Simulation summary

crystal & symmetry & case & theory & remark & work function φ [eV] \\
\hline
CsKPt$_2$O$_4$ & Amm2, orthorhombic & (010) surface, 7.6 Å thick film & HSE & - & 3.95 \\
Ti$_2$NiAs & P2$_1$/m, monoclinic & (010) surface, 7.1 Å thick film & GGA-PBEsol & - & 3.87 \\
Ti$_3$FeRh$_2$ & P4/mmm, tetragonal & (110) surface, 8.2 Å thick film & HSE & - & 4.37 \\
CeSbTe & P4/nmm, tetragonal & (100) surface, 8.6 Å thick film & r²SCAN & doubtful: the cell isn't fully relaxed & 4.23 \\
LaRh$_2$Si$_2$N & I4/mmm, tetragonal & (100) surface, 6.0 Å thick film & HSE & - & 3.87 \\
V$_4$Mo & R$\bar{3}$m, rhombohedral & (0001) surface, 8.7 Å thick film & HSE12s & - & 3.81 \\
Au$_7$CuAl$_2$ & I4/mmm, tetragonal & (100) surface, 6.2 Å thick film & HSE & - & 4.56 \\
RbMnVBr6 & P312 & (11-20) surface, 13.3 Å film & GGA-PBEsol & - & 5.38 \\
SrMnRhGe$_2$ & I$\bar{4}$m2, tetragonal & (100) surface, 4.1 Å thick film & r²SCAN & - & 3.33 \\
TaSnS$_4$ & P2$_1$/m, monoclinic & 2D form, 1-layer & HSE06+D3(BJ) & - & 5.74 \\
AuCu & Pm$\bar{3}$m, cubic & (110) surface, 8.6 Å thick film & GGA-PBEsol & - & 5.06 \\
La2Al2Se & - & (11-20) film, about 9 Å thick (on the ordered crystal's own axes) & HSE & doubtful: this k-mesh is coarse for a metal & 3.54 \\
SrIrZn2 & P63/mmc & (10-10) surface, 11.2 Å film & r²SCAN & - & 3.29 \\
CoPd & R$\bar{3}$m, rhombohedral & (0001) surface, 8.4 Å thick film & r²SCAN & - & 4.87 \\
Ru$_4$FeIr$_4$ & I4/mmm, tetragonal & (101) surface, 10.2 Å thick film & GGA-PBEsol & - & 5.05 \\
Ni$_4$Si & I4/m, tetragonal & (110) surface, 7.7 Å thick film & mBEEF & - & 4.40 \\
HfAgZn & P$\bar{6}$m2, hexagonal & (11$\bar{2}$0) surface, 9.0 Å thick film & HSE & - & 4.46 \\
MgTaRh$_2$ & P4/mmm, tetragonal & (110) surface, 6.4 Å thick film & GGA-PBEsol & - & 4.52 \\
Ti$_4$AuZnC$_2$ & P$\bar{6}$m2, hexagonal & (11$\bar{2}$0) surface, 4.5 Å thick film & HSE & - & 3.46 \\
RhPt$_4$ & R$\bar{3}$m, rhombohedral & (10$\bar{1}$1) surface, 9.5 Å thick film & SOGGA & - & 5.51 \\
ZrTa$_5$Ru$_6$ & P2/m, monoclinic & (001) surface, 6.8 Å thick film & HSE & - & 4.79 \\
AgAuTe & C2/m, monoclinic & (001) surface, 22.2 Å thick film & LDA & doubtful & 5.14 \\
Y$_2$Pd$_2$In & P4/mbm, tetragonal & (100) surface, 15.3 Å thick film & GGA-PBEsol & - & 3.30 \\
Ga$_7$Al$_3$ & C2/m, monoclinic & (110) surface, 15.3 Å thick film & r2SCAN+D4 & - & 4.35 \\
In$_4$GeS$_3$ & Pmmn, orthorhombic & (100) surface, 11.1 Å thick film & HISS & doubtful: this k-mesh is coarse for a metal & 3.66 \\
CaGe$_3$ & - & (101) surface slab, roughly 13 Å in thickness, outermost Ge sites occupied by Si & GGA-PBEsol & - & 4.21 \\
RuRh$_4$Al$_5$ & P4/mmm, tetragonal & (110) surface, 4.2 Å thick film & r2SCAN+SOC & - & 4.80 \\
MgPtPdGe & F$\bar{4}$3m, cubic & (110) surface, 8.8 Å thick film & MS-B86bl & - & 4.17 \\
TiNb$_2$Ru$_3$ & P4/mmm, tetragonal & (101) surface, 11.6 Å thick film & GGA-PBEsol & - & 4.24 \\
Sc$_8$Te & P$\bar{6}$2m, hexagonal & (10$\bar{1}$0) surface, 7.2 Å thick film & HSE03 & - & 3.40 \\
AuCu$_2$Sn$_3$ & R$\bar{3}$, rhombohedral & (11$\bar{2}$0) surface, 3.6 Å thick film & r²SCAN & - & 4.45 \\
TaRuCoZn & F$\bar{4}$3m, cubic & (110) surface, 12.7 Å thick film & r2SCAN+rVV10 & - & 4.75 \\